tetranickel nitride(1 1 0) surface (space group Pm-3m), a half-occupied layer of Ni termination above Ni<sub>2</sub>N | r2SCAN | surface energy: 2.11 J/m²
YbPd<sub>2</sub>Al<sub>3</sub> (space group P6/mmm), interstitial aluminum (Al<sub>i</sub>) diffusion, path: the easiest that leads in all three directions | r2SCAN on a learned potential's paths | migration barrier in all three directions: 1.13 eV